DFT-r2SCAN run on TlCu2GaS4 (I-42m) finished: enthalpy of formation = -0.5 eV per atom
DFT-r2SCAN run on Mg16Al12Si (Cm) finished: enthalpy of formation = 0.0 eV per atom
r²SCAN+rVV10 run on C15H11NO2S6 (P-1) finished: enthalpy of formation = 0.0 eV per atom
DFT-r2SCAN run on Zn2InGa3 (C2/m) finished: enthalpy of formation = 0.1 eV per atom
DFT-r2SCAN run on NbP2S8 (P-4n2) finished: enthalpy of formation = -0.5 eV per atom
r²SCAN+rVV10 run on CsMgGaBr4 (P2_1/m) finished: enthalpy of formation = -1.4 eV per atom
r²SCAN+rVV10 run on K2Y2PaSe6 (C2/m) finished: enthalpy of formation = -1.9 eV per atom
DFT-r2SCAN run on SrZrSi2O7 (C2) finished: enthalpy of formation = -3.3 eV per atom